Calculated properties

MnRu3 intermetallic in Pmmn, orthorhombic, (001) facet, t_film = 9.2 Å; GGA-PBEsol; work function: 4.76 eV
Ni2AuAgSn4 intermetallic in C2/m, monoclinic, (010) facet, t_film = 10.2 Å; r2SCAN+rVV10; work function: 4.62 eV
Mg2La2Sb2N in I4/mmm, tetragonal, (100) facet, t_film = 9.1 Å; GGA-PBEsol; work function: 3.27 eV
ScAlGe (scandium aluminum germanide) in P4/nmm, tetragonal, (100) facet, t_film = 11.6 Å; BEEF-vdW; work function: 4.00 eV
Sc2HfIn3 in P4/mmm, (101) surface, 12.2 Å film; HSE; work function: 3.65 eV
V5Mo7 intermetallic in C2/m, monoclinic, (100) facet, t_film = 19.4 Å; r²SCAN; work function: 4.63 eV
FeRh5Ga4 intermetallic in P4/mmm, tetragonal, (110) facet, t_film = 6.3 Å; HSEsol; work function: 4.81 eV
Ti8Si (titanium silicide) in I4/mmm, tetragonal, (100) facet, t_film = 17.2 Å; N12; work function: 3.28 eV